Computed values

formula; method; remark; result
Pmc2₁ AlInN₂(100) [wurtzite (11-20)]/F4̄3m CdS(110) heterointerface; r²SCAN+rVV10 with HSE06 band edges; -; "valence offset (film less substrate) -0.42 eV; conduction offset (film less substrate) -0.02 eV"
Pm3̄m MgPd(110)/I4₁/amd Mo₂N(101); r²SCAN+rVV10; -; "shortest distance across 2.47 Å; contact potential 0.48 eV"
Al₀.₈₇₅Ga₀.₁₂₅As₀.₈₁₂₅P₀.₁₈₇₅–Al₀.₁₈₇₅Ga₀.₈₁₂₅As₀.₆₂₅P₀.₃₇₅ heterointerface, pseudomorphic on GaAs(001); HSE06+SOC; -; "electron barrier from the first layer into the second 0.226 eV; hole barrier from the first layer into the second -0.354 eV; calculated first layer's gap 1.949 eV; calculated second layer's gap 1.820 eV"
Fm3̄m Al(100)/P6₃/m AcCl₃(101̄1); r²SCAN+rVV10; -; "shortest distance across 2.51 Å; interface dipole -0.10 eV"
P-3m1 CaCd2As2(10-11) on R-3m KDyS2(10-14); r²SCAN+rVV10 with HSE06 band edges; 4f levels left out; "valence offset (film less substrate) 1.94 eV; conduction offset (film less substrate) -0.31 eV"
P6₃/mmc PtSn(101̄0)/R3̄c AlF₃(112̄0); r²SCAN+rVV10; -; "shortest distance across 2.78 Å; interface dipole 0.01 eV"
LaSi on InAlP2(110); DFT-r2SCAN; -; interface energy -0.67 J/m²
VRh3 on Si(110); r²SCAN with HSE06 band edges; this method failed its lab check; "electron barrier 0.67 eV; hole barrier 0.45 eV"
R3m MoS2(0001) on P63/mmc K3Bi(0001); r²SCAN+rVV10; -; "work of separation 0.45 J/m²; shortest distance across 3.13 Å; interface dipole 2.28 eV"
P6/mmm YSi₂(101̄1)/Cmc2₁ Si₂N₂O(110) interface; r²SCAN+rVV10 with HSE06 band edges; this method failed a lab check: a barrier's change between two metals on one substrate; "electron barrier 3.79 eV; hole barrier 2.86 eV"
F-43m NbFeSb(110) on P4/nmm LaOF(100); r²SCAN+rVV10; -; "work of separation 1.72 J/m²; shortest distance across 2.00 Å; interface dipole 2.23 eV"
solid solution of tungsten in ruthenium; DFT-r2SCAN; -; "slope of the stacking-fault energy -5.800 mJ/m² per at.%; stacking-fault energy of the pure metal 702.062 mJ/m²; volume added per dissolved atom 2.283 Å³"
I4/mmm Ba₂HfS₄(001)/F4̄3m CdS(110); r²SCAN+rVV10; -; "work of separation 0.50 J/m²; shortest distance across 2.56 Å; interface dipole -1.54 eV"
R32 Ni₃S₂(011̄2)/Cmm2 V₂MoO₈(010); r²SCAN+rVV10; -; "shortest distance across 1.87 Å; interface dipole -1.71 eV"
Pnnm CrB₄(100)/I4₁/amd Mo₂N(101); r²SCAN+rVV10; -; "work of separation 5.94 J/m²; shortest distance across 2.12 Å; contact potential 1.85 eV"
I4̄2d CuGaS₂(110)/F4̄3m AlP(110) heterointerface; r²SCAN+rVV10 with dielectric-dependent hybrid r²SCAN band edges; this method missed its lab check; conduction offset (film less substrate) 0.16 eV
Au(111)–NaTaO₃(120) (orthorhombic perovskite type) interface; r²SCAN+rVV10; this method failed a lab check: a work of adhesion's change between two substrates; "work of separation 0.43 J/m²; work of adhesion (at most twice the metal's surface energy) 0.43 J/m²; contact angle 130 degrees"
a-Ti₀.₆Ga₀.₄O₁.₈ on 4H-SiC; dielectric-dependent PBE0; a learned potential made the glass; calculated insulator gap 5.157 eV
Fm-3m LaBi(100) on F-43m ZnSe(110); r²SCAN+rVV10 with HSE06 band edges; this method failed a lab check: a barrier's change between two metals on one substrate; "electron barrier 0.73 eV; hole barrier 1.61 eV"
P4̄m2 InGaP₂(100) [zincblende (110)]/Pnma GeSe(001); r²SCAN+rVV10; -; "work of separation 0.72 J/m²; shortest distance across 2.36 Å; interface dipole 0.46 eV"
In₀.₅₆₂₅Ga₀.₄₃₇₅As₀.₁₂₅P₀.₈₇₅–Al₀.₇₅Ga₀.₂₅As₀.₆₈₇₅P₀.₃₁₂₅ heterointerface, pseudomorphic on GaAs(110); HSE06+SOC; -; "electron barrier from the first layer into the second 0.082 eV; hole barrier from the first layer into the second 0.194 eV; calculated first layer's gap 1.696 eV; calculated second layer's gap 1.971 eV"
Im3̄ IrP₃(100)/P4/nmm LaOCl(001); r²SCAN+rVV10; -; "work of separation 0.28 J/m²; shortest distance across 3.20 Å; interface dipole -0.20 eV"
a-HfO₂/Zr₃Pt interface; r²SCAN with HSE06 band edges; "a learned potential made the glass; doubtful"; hole barrier 4.395 eV
P6₄22 TaSi₂(0001)/P3̄m1 BaMg₂Sb₂(0001); r²SCAN+rVV10; this method failed a lab check: work of separation; work of separation 1.70 J/m²
F4̄3m GaP(110)/I4̄2d CuGaS₂(110) heterointerface; r²SCAN+rVV10 with HSE06 band edges; this method missed its lab check; conduction offset (film less substrate) 0.30 eV
P63mc CdSe(10-10) on C2/c SrSiO3(10-1); r²SCAN+rVV10; -; "work of separation 0.52 J/m²; shortest distance across 2.18 Å; interface dipole 0.44 eV"
Fm3̄m ZrN(100)/Pbcn AlTaO₄(010); r²SCAN+rVV10; -; "shortest distance across 2.09 Å; interface dipole -0.86 eV"
P63/mmc GaSe(0001) on I41/amd HfSiO4(101); r²SCAN+rVV10 with HSE06 band edges; -; "valence offset (film less substrate) 1.36 eV; conduction offset (film less substrate) -4.14 eV"
P2₁/m TaSe₃(101̄)/R3m GeTe(112̄0); r²SCAN+rVV10; this method failed a lab check: work of separation; work of separation 0.27 J/m²
Sc(0001)–BeO(101̄0) (wurtzite type) interface; r²SCAN+rVV10 with HSE06 band edges; -; electron barrier 4.23 eV
Im3̄m Nb(100)/Pca2₁ HfO₂(100); r²SCAN+rVV10; -; "shortest distance across 2.05 Å; interface dipole -0.20 eV"
Zn(0001) contact to monolayer α-In₂Se₃ (octahedral In down); r²SCAN+rVV10; -; "unrelaxed work of separation 0.550 J/m²; spacing 2.932 Å; work function of the contact 4.375 eV; change of vacuum level on adding the sheet -0.571 eV"